Simulation summary

bare Mo(110) surface, O atom (bonded to N, and to Mo of the surface) of intact adsorbed N2O, coverage = 0.89/nm2 by r2SCAN+rVV10 (remark: at best metastable, as a reacted form is lower) -> bond length O-N 1.46 Å, bond length O-Mo (to the surface) 2.02 Å, height above the adsorbate-free surface's top heavy atom 1.9 Å
wurtzite GaN (P6_3mc), interstitial oxygen atom, Cs geometry, charge q = 0 by RPBE at r2SCAN's lattice -> bond length O-N (at the defect) 1.463 Å
β-Si3N4 (P6_3/m), complex formed by an interstitial oxygen atom and a vacant silicon site, Cs geometry, charge q = -3 by r2SCAN (remark: the defect has a further local mode, which wasn't calculated) -> bond length O-N (at the defect) 1.345 Å, net spin moment 1 μB
bare, unpassivated (110) RuAl, O atom (in C2CoNO3; bonded to N) of reacted Co(CO)3(NO) (split into C2CoNO3 (on Al and Ru) and CO (on Ru)), coverage = 1.00/nm2 by r2SCAN+rVV10 (remark: other products may be lower) -> bond length O-N 1.19 Å, height above the adsorbate-free surface's top heavy atom 3.1 Å